DFT results

CH3C(CH)(O)O* → CH3C(O)O* + CH* on Ru(10-11) by optB88-vdW//rev-vdW-DF2 (remark: the same calculation in rev-vdW-DF2 missed its lab check) → energy barrier for the surface reaction from the adsorbed initial state 0.26 eV
reaction MoH2Cp2* → MoH2(Cp)* + (Cp)* on Mo(110) precovered with 11.4 O per nm², lateral cell area: 1.75 nm² by rev-vdW-DF2 (remark: this method missed its lab check on clean surfaces' barriers; the layer has a lower arrangement that the search missed; the barrier may be far too high, as the path may not begin at the reactant's lowest pose) → energy barrier for the surface reaction from the adsorbed initial state 1.90 eV, transition-state level on the energy profile, with the gas-phase reactant as zero -0.09 eV